Calculations on hydroxylated α-Al2O3(1-102), with 4.1 terminal OH and 4.1 bridging OH per nm², after adsorbing 1.6 HCl per nm² (1.22 nm² cell) with HSE06//r2SCAN+rVV10 (remark: the starting surface has a lower form) yield a highest occupied level of the slab's upper half (relative to vacuum) of -7.69 eV and a lowest unoccupied level of the slab's upper half (relative to vacuum) of -1.29 eV. Calculations on GaN(0001), with three F for every four top Ga atoms, after replacing 1.0 N per nm² by 3 F each (1.05 nm² cell) with r2SCAN+rVV10 (remark: a rebuilt layer, which a real surface needn't reach; the polar slab has an unscreened field) yield a highest occupied level of the slab's upper half (relative to vacuum) of -7.92 eV and a lowest unoccupied level of the slab's upper half (relative to vacuum) of -5.38 eV. With HSE06//r2SCAN+rVV10, we obtain for initially bare hexagonal La2O3(0001), after adsorbing 1.7 HF per nm² (1.20 nm² cell) (remark: a rebuilt layer, which a real surface needn't reach) a highest occupied level of the slab's upper half (relative to vacuum) of -6.25 eV and a lowest unoccupied level of the slab's upper half (relative to vacuum) of -1.04 eV. Calculations on H/GaAs(110) with 11.8 H atoms nm⁻² adsorbed on the originally clean surface (in-plane supercell area: 1.35 nm2) with r2SCAN+rVV10 (remark: a rebuilt layer, which a real surface needn't reach; this method missed its lab check on level shifts) yield a highest occupied level of the slab's upper half (relative to vacuum) of -5.41 eV and a lowest unoccupied level of the slab's upper half (relative to vacuum) of -3.63 eV. With r2SCAN+rVV10, we obtain for initially clean Cu2O(111) with 7.3 adsorbed HBr molecules per nm² (in-plane supercell area: 1.24 nm2) (remark: a rebuilt layer, which a real surface needn't reach) a highest occupied level of the slab's upper half (relative to vacuum) of -5.31 eV and a lowest unoccupied level of the slab's upper half (relative to vacuum) of -3.95 eV. With HSE06//r2SCAN+rVV10, we obtain for 4H-SiC(000-1) terminated by one H per top-layer C atom, after adsorption of 12.2 O nm⁻² (in-plane supercell area: 0.98 nm2) (remark: a rebuilt layer, which a real surface needn't reach; on the hexagonally stacked one of this polytype's two terraces; r2SCAN+rVV10 missed its lab check on level shifts) a highest occupied level of the slab's upper half (relative to vacuum) of -4.85 eV and a lowest unoccupied level of the slab's upper half (relative to vacuum) of -0.57 eV. Calculations on Si(111)-F surface with 1.7 nm⁻² of additional adsorbed F on top of one F per top Si atom (in-plane supercell area: 1.15 nm2) with r2SCAN+rVV10 (remark: a rebuilt layer, which a real surface needn't reach; this method missed its lab check on level shifts) yield a highest occupied level of the slab's upper half (relative to vacuum) of -6.74 eV and a lowest unoccupied level of the slab's upper half (relative to vacuum) of -5.49 eV. Calculations on Si0.5Ge0.5(100) p(2×2) buckled-dimer surface with 1.6 H atoms nm⁻² adsorbed on the initially clean surface (in-plane supercell area: 1.23 nm2) with HSE06//r2SCAN+rVV10 (remark: one random arrangement of the alloy; r2SCAN+rVV10 missed its lab check on level shifts) yield a highest occupied level of the slab's upper half (relative to vacuum) of -5.33 eV and a lowest unoccupied level of the slab's upper half (relative to vacuum) of -4.45 eV. With r2SCAN+rVV10, we obtain for the initially clean SrO-terminated tetragonal SrTiO3(001) slab with 2.5 HF per square nanometre adsorbed (in-plane supercell area: 1.21 nm2) a highest occupied level of the slab's upper half (relative to vacuum) of -5.67 eV and a lowest unoccupied level of the slab's upper half (relative to vacuum) of -3.07 eV. Calculations on S-substituted monoclinic WO3(001) (3.7 O/nm² replaced, initially bare surface) (in-plane supercell area: 1.08 nm2) with HSE06//r2SCAN+rVV10 yield a highest occupied level of the slab's upper half (relative to vacuum) of -7.77 eV and a lowest unoccupied level of the slab's upper half (relative to vacuum) of -5.87 eV. Calculations on clean bixbyite Y2O3(111) with 0.5 O/nm² exchanged for S (in-plane supercell area: 1.94 nm2) with r2SCAN+rVV10 yield a highest occupied level of the slab's upper half (relative to vacuum) of -5.37 eV and a lowest unoccupied level of the slab's upper half (relative to vacuum) of -2.51 eV. With HSE06//r2SCAN+rVV10, we obtain for initially bare α-MoO3(010), after replacing 5.4 O per nm² by 2 Cl each (1.29 nm² cell) (remark: a rebuilt layer, which a real surface needn't reach; the slab may be too thin) a highest occupied level of the slab's upper half (relative to vacuum) of -8.57 eV and a lowest unoccupied level of the slab's upper half (relative to vacuum) of -6.11 eV. Calculations on Ge(111)-H surface with 3.2 nm⁻² of additional adsorbed H on top of one H per top Ge atom (in-plane supercell area: 1.25 nm2) with HSE06//r2SCAN+rVV10 (remark: a rebuilt layer, which a real surface needn't reach; r2SCAN+rVV10 missed its lab check on level shifts) yield a highest occupied level of the slab's upper half (relative to vacuum) of -4.72 eV and a lowest unoccupied level of the slab's upper half (relative to vacuum) of -3.44 eV. Calculations on β-phase Si3N4(0001) with 6.0 NH2 and 6.0 NH per nm² and 5.3 HF per nm² adsorbed on it (in-plane supercell area: 1.50 nm2) with HSE06//r2SCAN+rVV10 yield a highest occupied level of the slab's upper half (relative to vacuum) of -5.39 eV and a lowest unoccupied level of the slab's upper half (relative to vacuum) of -0.78 eV. With r2SCAN+rVV10, we obtain for reconstructed α-cristobalite SiO2(101) bearing NH2, after substitution of 2.5 NH2/nm² by F (in-plane supercell area: 1.63 nm2) (remark: the surface is metastable, as it has a lower form) a highest occupied level of the slab's upper half (relative to vacuum) of -6.61 eV and a lowest unoccupied level of the slab's upper half (relative to vacuum) of -1.18 eV. With r2SCAN+rVV10, we obtain for a rearranged form of bare monoclinic ZrO2(001) (1.07 nm² cell) a highest occupied level of the slab's upper half (relative to vacuum) of -8.02 eV and a lowest unoccupied level of the slab's upper half (relative to vacuum) of -3.51 eV. With r2SCAN+rVV10, we obtain for the surface obtained by adsorbing 3.4 HF per nm² on bare a-InGaZnO4 (in-plane supercell area: 1.16 nm2) (remark: a rebuilt layer, which a real surface needn't reach; one patch of a glass that a learned potential made) a highest occupied level of the slab's upper half (relative to vacuum) of -7.45 eV and a lowest unoccupied level of the slab's upper half (relative to vacuum) of -5.16 eV. With HSE06//r2SCAN+rVV10, we obtain for Cl/AlN(10-10) with 13.0 Cl atoms nm⁻² adsorbed on the originally clean surface (in-plane supercell area: 0.93 nm2) (remark: a rebuilt layer, which a real surface needn't reach) a highest occupied level of the slab's upper half (relative to vacuum) of -8.24 eV and a lowest unoccupied level of the slab's upper half (relative to vacuum) of -4.54 eV.